First-principles data

When rocksaline MgMoN2 (+1% uniaxial strain along [11-20], other dimensions held) is calculated with GLLB-SC, the m_h* (harmonic average over directions) is 0.447 m₀. When Zr3S2Se4 [P3m1, trigonal] is calculated with mBEEF, the m_h* (harmonic average over directions) is 0.320 m₀. When C10H10Br2CdN6O2 [P-1, triclinic] is calculated with rVV10 (remark: doubtful), the m_h* (harmonic average over directions) is 1.160 m₀. We ran r2SCAN on MgSbTe2Br [C2/m, monoclinic] and found that its m_h* (harmonic average over directions) is 0.526 m₀, its polycrystalline shear modulus in the Voigt-Reuss-Hill approximation is 14.62 GPa, its Hill-averaged Young's modulus is 35.96 GPa, its Voigt-Reuss-Hill Poisson ratio ν_VRH is 0.230 and its longitudinal wave velocity of the polycrystalline aggregate is 2.897 km/s. When Y6ScInN8 [P2/m] (+0.8% uniaxial strain along [100]) is calculated with r2SCAN, the m_h* (harmonic average over directions) is 0.489 m₀, the E_strain is 0.723 meV atom⁻¹ and the axial stress under uniaxial loading (tensile positive) is 2.249 GPa. We ran PBEsol on SnCl2F [I4/mmm, tetragonal] (at 6 GPa) (remark: doubtful: the gap is so narrow that the bands may be inverted) and found that its m_h* (harmonic average over directions) is 0.368 m₀. When CI3F [Pnma, orthorhombic] is calculated with HSE06+D3(BJ) (remark: doubtful), the m_h* (harmonic average over directions) is 1.160 m₀. We ran PBEsol on CTAS (Ca3Al3Si2TaO14) (remark: doubtful) and found that its m_h* (harmonic average over directions) is 2.926 m₀.